Calculated properties

With LDA + Kubo-Greenwood on PBEsol geometries, we obtain for Cu randomly substituted for W in WC (tungsten monocarbide) (space group P6̄m2, no. 187) (2.9 defects per 100 lattice sites, i.e. 6% of the W sublattice, static lattice, directionally averaged) a residual (zero-temperature) resistivity of 256 μΩ·cm and a ratio of residual resistivity ρ0 to defect content of 87 μΩ cm per % of sites.